DFT results

crystal  space group  case  theory  remark  result
monoclinic HfO2  P21/c  S on O's site next to Sn on Hf's site, charge +2, on the O site with 3 Hf at 2.04 to 2.14 Å, atom: Sn with 6 O at 2.03 to 2.22 Å, part of the defect  PBEsol ΔSCF on r2SCAN geometries  such values missed their lab check, which had only other elements  ΔEB(Sn 3d) relative to Sn_Hf (q = 0) 0.64 eV
wurtzite GaN  P63mc  Be on Ga's site next to Sn on Ga's site, charge 0, atom: Sn with 4 N at 2.03 to 2.08 Å, part of the defect  PBEsol ΔSCF on r2SCAN geometries  such values missed their lab check, which had only other elements  ΔEB(Sn 3d) relative to Sn_Ga (q = +1) -0.47 eV